First-principles data

| Compound | Symmetry | Case | Functional | Result |
|---|---|---|---|---|
| Hf2CN | R-3m | neutral N antisite on the C site, 28-atom cell | PBEsol | density of states within about 0.4 eV of the Fermi level 0.218 states/eV per atom |
| Li2Fe2PAs | P4mm | P-site C, 1 in 4 | PBE | density of states within about 0.4 eV of the Fermi level 0.514 states/eV per atom; spin polarisation near the Fermi level -28.02 %; net spin moment of the cell 2.924 μB; largest spin moment on one atom 0.928 μB |